Simulation summary

When Zn20BeS20 (space group P1, No. 1) is calculated with r²SCAN, the energy of formation is -0.92 eV/atom.
We ran r²SCAN on Yb3AsN (space group Pm-3m, No. 221) and found that its energy of formation is -1.29 eV/atom.
When Ag6In6SbTe5S5At (space group P1, No. 1) is calculated with HSEsol, the energy of formation is -0.37 eV/atom.
When TlLa15In15IrO48 (space group P1) is calculated with r²SCANh, the energy of formation is -2.68 eV/atom.
We ran r²SCAN on Sc3Mg12Si (space group P2_1/m, No. 11) and found that its energy of formation is -0.09 eV/atom.
When Zr2PbB2 (space group P-6m2, No. 187) is calculated with GGA-PBEsol, the energy of formation is -0.78 eV/atom.
We ran r²SCAN on Li4Ca3Si2N6 (space group C2/m, No. 12) and found that its energy of formation is -1.15 eV/atom.
When Hf9ZrInGa3C6Sb (space group P3m1, No. 156) is calculated with r²SCAN, the energy of formation is -0.84 eV/atom.